Simulation summary

* (001) Gd2S3 surface (space group Pnma), 22.6 Å film: HSE12 maximum site-projected spin moment 7.027 Bohr magnetons
* (010) Ca2ScOsO6 surface (space group P21/c), 5.6 Å film: r2SCAN+D3(BJ)-ATM (remark: not the ground state) maximum site-projected spin moment 1.379 Bohr magnetons
* (010) MnSbSe2Br surface (space group Pnma), 7.9 Å film: HSE06 hybrid DFT (remark: not the ground state) maximum site-projected spin moment 4.579 Bohr magnetons
* CdMn2Br6 (space group P-31m), sheet, 1 layer: BEEF-vdW maximum site-projected spin moment 4.455 Bohr magnetons